Calculated properties

According to rev-vdW-DF2, the band of the Ga-O stretch of O bonded to Ga and Mo (mixed with the skeletal bend at Mo bonded to Cl and three O; one mode per cell) at the reacting site after the step O-H* + MoO2Cl2 → O-MoO2Cl* + HCl on (110) surface of GaAs with one OH group bonded to each outermost gallium and one hydrogen atom to each outermost arsenic (lateral cell size 1.4 nm²) (remark: the product may have lower forms) has a harmonic wavenumber of 348 cm-1.
According to PBEsol at r²SCAN's lattice, Mg on Hf's site next to Si on Hf's site in HfO2 [Pca21] (charge -3, C1 symmetry, local vibrational mode: the highest of 2, mainly a stretch of O-Si) (remark: its lab check passed, but had no case like this) has a harmonic wavenumber of 787 cm-1.